{"formula": "isolated GeO2(001) slab of 6 cation planes built from the α-PbO2-like Pbcn phase", "case": "indexed on a 4.3 × 5.3 × 4.8 Å cell, bare", "xc": "r²SCAN+rVV10", "remark": "not checked against measurements", "surface stress along the 4.30 Å cell edge (tensile positive) [N/m]": -3.39, "surface stress ⊥ 4.30 Å cell edge (+ tensile, − compressive) [N/m]": -2.82, "surface shear stress magnitude along the 4.30 Å cell vector [N/m]": 0.00}